ωB97X-D3(BJ) predicts that the product complex of the gas-phase protolysis Ir(Me-amd)(CO)2 + HCOOH → Ir(HCOO)(CO)2 + HMe-amd (singlet; HMe-amd: N,N'-dimethylacetamidine, Me-amd: N,N'-dimethylacetamidinate) has an entropy relative to the separated reactants at 298 K and 1 bar of -174.0 J/(mol K) and a Σq_Hirshfeld (atoms of reactant 1) of 0.27 e.
ωB97X-D3(BJ) predicts that the product complex of the gas-phase abstraction Ti(N(CH3)2)2Cl2 + O → Ti(CH3NCH2)(N(CH3)2)Cl2 + OH (triplet state) has an entropy relative to the separated reactants at 298 K and 1 bar of -100.1 J/(mol K), an internuclear distance R(Ti–O) of the additional bond between the two reactant fragments of 1.82 angstrom, an order of the additional titanium-oxygen bond between the two reacting species from Mayer analysis of 1.04, a Σq_Hirshfeld (atoms of reactant 1) of 0.38 e and a net spin population on the first reactant fragment of 2.00.
ωB97X-D3(BJ) predicts that an intermediate of the gas-phase protolysis Pt(CH3)2CpI + HI → Pt(CH3)CpI2 + CH4 (singlet electronic state, Pt still bonded to C and H newly bonded to C, no other reacting bonds present) has an entropy relative to the separated reactants at 298 K and 1 bar of -133.0 J/(mol K), an internuclear distance R(Pt–H) of the additional bond between the two reactant fragments of 1.89 angstrom, an order of the additional platinum-hydrogen bond between the two reacting species from Mayer analysis of 0.21 and a Σq_Hirshfeld (atoms of reactant 1) of 0.64 e.
ωB97X-D3(BJ) predicts that the reactant complex of the gas-phase ligand exchange TaHF4 + BH3 → TaH2F3 + BH2F (singlet) has an entropy relative to the separated reactants at 298 K and 1 bar of -169.6 J/(mol K), an internuclear distance R(Ta–B) of the additional bond between the two reactant fragments of 2.26 angstrom, an order of the additional tantalum-boron bond between the two reacting species from Mayer analysis of 0.60, an internuclear distance R(Ta–H) of the additional bond between the two reactant fragments of 2.08 angstrom, an order of the additional tantalum-hydrogen bond between the two reacting species from Mayer analysis of 0.30 and an internuclear distance R(H–B) of the additional bond between the two reactant fragments of 1.25 angstrom.